Computed values

compound & system & theory & remark & transition-state destabilization relative to the clean surface, both energies referenced to the gas (positive = less stable) [eV] \\
\hline
RuO₃(ads) → RuO₂(ads) + O(ads) on Ru(0001) at a C precoverage of 3.9 nm⁻² & 1.02 nm² of surface per periodic cell & rev-vdW-DF2 & this method missed its lab check on clean surfaces' barriers; the search may have missed a lower arrangement of the layer & 0.79 \\
SiH₄(ads) → SiH₃(ads) + H(ads) on Mo(110) at an O precoverage of 8.0 nm⁻² & 1.12 nm² of surface per periodic cell & rev-vdW-DF2 & this method missed its lab check on clean surfaces' barriers; the layer rearranges into a higher form than its reference, and a lower one may exist; the clean surface's value is doubtful; the top lies below the separated reactants or products & 0.50 \\
the reaction Rh(cod)(Cp)* + O* → Rh(cyclo[CCHCHCHCH])(cod)* + OH* on Rh(111) precovered with 5.1 O per nm² & 1.57 nm² cell, cod: 1,5-cyclooctadiene & rev-vdW-DF2 & this method missed its lab check on clean surfaces' barriers; the barrier may be too high, as the path starts above the reactants' lowest state; a lower path, on which other bonds change too, may exist; the clean surface's cell may differ in width & 0.73 \\
elementary step *NH₃ → *NH₂ + *H on Ir(111) in the presence of 1.2 adsorbed MeCp per nm² & 1.61 nm² of surface per periodic cell & optB88-vdW//rev-vdW-DF2 & the same calculation in rev-vdW-DF2 missed its lab check on clean surfaces' barriers; the clean surface's cell may differ in width & 0.14 \\